Formula	Space group	Case	Theory	Result
In$_{3}$P$_{2}$As	No. 8	-	MACE-MPA-0 (machine-learned potential)	arithmetic mean of the Voigt and Reuss shear moduli 25.61 GPa; isotropic Young's modulus in the Voigt–Reuss–Hill (VRH) scheme 67.69 GPa
TiSiO4	I41md	-	PBE	computed E$_{g}$ (direct) 1.590 eV
ordered PbS$_{0.5}$Se$_{0.5}$	No. 156	(11$\bar{2}$0) face, film 7.6 angstroms in thickness	PBEsol	EA 3.1 eV
InAlO$_{3}$	No. 12	(100) face, film 6.3 angstroms in thickness	PBEsol	mean NN distance 1.860 Å; geometric slab thickness excluding atomic radii 4.176 Å; shortest nearest-neighbor distance 1.786 Å